Simulation summary

formula & case & method & remark & energy difference between the two polarisation directions (upward minus downward) [J m-2] \\
\hline
shorted capacitor of wurtzite Al0.67Sc0.33N (0001) on Pt(111) and under Hf-ended HfN(111) & 8 cation planes thick, ordered alloy with zigzag chains of the rarer cation, fcc Pt and rock-salt HfN strained to fit the film, abrupt single-domain model & PBEsol on r²SCAN+rVV10 geometries & not checked against measurements & 2.07 \\
a shorted capacitor of polar (Pca21) Hf0.5Zr0.5O2 (001) between Ti-ended TiN(111) electrodes & 8 cation planes thick, ordered alloy, rock-salt TiN strained to fit the film, abrupt single-domain model, polarization counted from cubic fluorite, with Zr in place of all the outermost cations at its top interface & LDA on r²SCAN+rVV10 geometries & not checked against measurements & 0.12 \\